Computed values

r²SCAN gives Ga2Mg2CaP4 [R-3m] a crystal density of 3.03 g/cm^3 and a cohesive energy (E_coh) of 3.43 eV per atom.